DFT results

Crystal, Space group, Functional, Remark, Result
Mg2CdTe3, Cc, r2SCAN, -, electronic permittivity by r2SCAN 5.64
(101̄4) rhombohedral Ba₂CuO₂Cl surface, R3̄m, r²SCAN+rVV10, -, ionization energy 3.46 eV
(011) orthorhombic intermetallic Ca₃Pd₆Bi₅ surface, Immm, r2SCAN, perhaps lowered by a distortion, surface energy 0.60 J/m2
tetragonal cobalt nickel germanide CoNi₁₂Ge₃, P4/mmm, LDA, the magnetic order is undecided, largest atomic moment 1.80 μB; magnetisation 0.32 T; size of the spin polarisation at Fermi level 58 %; lead of parallel spins over the best other order 2 meV per magnetic atom